First-principles data

[HSE06 on r2SCAN geometries] amorphous InGaZnO4, O atom (neighbours Ga at 1.85 Å (which has 4 O), Zn at 1.94 Å (4 O), Zn at 1.98 Å (4 O); 2.39 Å from the defect) at interstitial H (charge 0; as H on metal; nearest metals Zn at 2.0 Å, Ga at 2.3 Å, Ga at 2.5 Å, Zn at 2.6 Å and Zn at 2.7 Å) (remark: a learned potential made the glass; the structure isn't a minimum in HSE06; this form is never the stable one in HSE06): s-like net spin within the atom's PAW radius = 0.003 electrons, p component of the local spin magnetization in the PAW sphere = 0.046 electrons
[r2SCAN] amorphous oxide of Ga and Zn in the atomic ratio 1:1, Ga atom (neighbours O at 1.83 and 1.89 Å; H at 1.56 Å; nearest metal Zn at 2.54 Å; 1.56 Å from the defect) with the most spin in its sphere at an O vacancy holding one H (charge 0; as H on metal; the missing O was bonded to 1 Ga and 2 Zn; nearest metals Ga at 1.6 Å, Zn at 1.7 Å, Zn at 2.3 Å, Ga at 3.2 Å and Ga at 3.4 Å) (remark: a learned potential made the glass; this form is never the stable one in HSE06): s-like net spin within the atom's PAW radius = 0.036 electrons, p component of the local spin magnetization in the PAW sphere = 0.114 electrons, spin-up minus spin-down d occupation in the atom's PAW sphere = 0.013 electrons